Simulation summary

With r2SCAN+rVV10, we obtain for a polar o-phase (Pca21) HfO2 (001) film with 2 layers of metal ions and vacuum on both sides (after in-plane cell relaxation, using pre-relaxation areas, no surface passivation, c as polar axis, P+ and P− faces as cut) (remark: not checked against measurements; the film left that phase as it relaxed, and what it became depends on the search) a surface excess energy per unit area relative to the parent crystal, averaged over both sides of 1.082 J/m2, an energy difference E − Em (m: bulk monoclinic P21/c phase) of 929.1 meV per cation and a vacuum level of the positively polarized surface relative to the negatively polarized surface of 0.00 eV. Calculations on a free-standing (001) film of 4 cation layers cut from polar orthorhombic (Pca21) ZrO2 (polar axis c, with 2 H2O taken up on each face per 27 Å² cell, faces named by its polarization as cut) with PBEsol on r2SCAN+rVV10 geometries (remark: not checked against measurements; the film left that phase as it relaxed, and what it became depends on the search) yield a slab energy in excess of the bulk crystal and free H2O at 0 K, divided by the total area of both surfaces of -0.235 J/m2 and a ΔE vs. bulk m-phase (P21/c) and free H2O at 0 K of -45.5 meV per cation.